r2SCAN+D4 run on AsSBr in P21/c finished: D_calc = 3.87 g/cm3, energy relative to competing phases = -11 meV atom⁻¹
r²SCAN run on wurtz-kesterite Li2CoSnS4 finished: D_calc = 3.13 g/cm3, energy relative to competing phases = -2 meV atom⁻¹, E_coh = 3.79 eV per atom; vs measured: density = 3.139 g/cm³ (monoclinic, calculated from X-ray cell)
r2SCAN+rVV10 run on MnBeGe in P63/mmc finished: maximum on-site magnetic moment = 3.60 μ_B, saturation magnetization = 0.00 T, absolute spin polarisation at the Fermi level = 0.0 %, energy of the lowest non-ferromagnetic order relative to the ferromagnetic state = -151 meV per magnetic atom
r²SCAN run on MgMn2SbO6 in P1 finished: heat of formation = -2.05 eV per atom
r2SCAN+rVV10 run on HgTlSi7As in R3m finished: shear elastic modulus = 19 GPa, Young's modulus of elasticity = 49 GPa
r2SCAN+U run on Rb2NiVF6 in Fm-3m finished: D_calc = 4.65 g/cm3, energy relative to competing phases = 39 meV atom⁻¹
GGA-PBE run on sulvanite-type copper vanadium selenide finished: heat of formation = -0.31 eV per atom
HSE run on Li4Pd5O12 in C2/c finished: calculated band gap = 2.51 eV